AgZnGaTe$_{3}$ (I$\bar{4}$2d) was studied in r2SCAN meta-GGA, where its total magnetic moment per atom equals 0.0 μB per atom. Within r2SCAN meta-GGA, NaCuHf2Se5 (Cmcm) is found to have a total magnetic moment per atom of 0.0 μB per atom.